Calculations on the reaction Ge-Ge + HF → Ge-F + H-Ge of one molecule with one Ge-Ge bond in amorphous GeSe (at one 2.62 Å bond picked for a low transition state, with the attacked Ge bonded to 2 Se and 2 Ge, and the leaving Ge to 1 Se and 2 Ge at angles of 81° and 101° to the bond, at the transition state) with r2SCAN+rVV10 (remark: a learned potential made the glass; other bonds change too) yield a Bader charge of the attacked Ge of 0.66 e, a Bader charge of the leaving Ge of 0.43 e, a Bader charge of the molecule's F of -0.74 e and a Bader charge of the transferred H of 0.20 e.